Calculated properties

According to r²SCAN, Ti2Co3NiAl10 (Amm2) (-1.6% uniaxial strain along [010]) has a lattice constant a of 5.498 Å, a lattice constant b of 5.406 Å, a lattice constant c of 14.43 Å, a density of 4.654 g/cm³, a mean distance to the nearest neighbour of 2.462 Å and a shortest distance from Al to its first shell of neighbours of 2.379 Å. According to r²SCAN, Zr₂TaNbGe₂ (Immm, No. 71) has a lattice constant a of 3.846 Å, a lattice constant b of 3.892 Å, a lattice constant c of 14.93 Å, a density of 8.939 g/cm³, a mean distance to the nearest neighbour of 2.775 Å and a shortest distance from Zr to its first shell of neighbours of 2.808 Å.